amorphous indium gallium zinc oxide with an atomic ratio of In:Ga:Zn = 1:2:1, 99 O atoms, no defects, quench #7
functional: DFT-r2SCAN
remark: not checked against measurements; a learned potential made the glass
average initial-state O 1s binding energy shift of the 15 atoms bonded to 2 Ga and 1 Zn, relative to the average over all O atoms: 0.14 eV
average initial-state O 1s binding energy shift of the 3 atoms bonded to 2 Ga and 2 Zn, relative to the average over all O atoms: 0.43 eV
average initial-state chemical shift in O 1s binding energy for the 6 sites that are 3-fold coordinated by gallium, referenced to the mean over all oxygen sites: 0.14 eV
average initial-state O 1s binding energy shift of the 5 atoms bonded to 3 Ga and 1 Zn, relative to the average over all O atoms: 0.31 eV
average initial-state O 1s binding energy shift of the 9 atoms bonded to 2 In and 1 Ga, relative to the average over all O atoms: -0.20 eV
average initial-state O 1s binding energy shift of the 4 atoms bonded to 2 In and 2 Ga, relative to the average over all O atoms: -0.08 eV

dissociation of adsorbed HCOOH to adsorbed HCOO and H on Mo(110) with 2.3 preadsorbed acetylacetonate ligands per nm², 1.75 nm² cell, acac: acetylacetonate
functional: r2SCAN+rVV10//rev-vdW-DF2
remark: not checked against measurements; the layer has a lower arrangement that the search missed
reaction energy E_rxn, non-interacting separate adsorbates: -1.51 eV

Mn substituting for Si at the (113) twin boundary in C54 TiSi2, 1.4 solute atoms per nm², with a the shortest axis and c the longest
functional: DFT-r2SCAN
remark: the solute changed the boundary's structure
smallest distance between an manganese atom and any silicon atom: 2.27 Å
smallest distance between an manganese atom and any titanium atom: 2.46 Å
Bader partial charge on the Mn solute: -0.52 e
Δδn (normal expansion, relative to clean GB): -0.06 Å

a-Si3N4 slab carrying 4.3 F and 4.3 NH per nm² of surface, etch step (*N)2SiF2 + H(g) → (*N)SiF2• + *NH (H• breaking the Si-N back bond, from the N side; once the site has reacted with 1 HF), reactant geometry around one Si of the site: r(Si-F) = 1.58, 1.58 Å, r(Si-N) = 1.72, 1.74 Å, the 1.74 Å bond dissociates, in-plane cell area 1.16 nm²
functional: r2SCAN+rVV10
remark: not checked against measurements; its edge-sharing tetrahedra may be unusually reactive; one patch of a glass that a learned potential made; one site of one small amorphous model; the surface is metastable, as it has a lower form
E(product) − E(separated reactants): -0.40 eV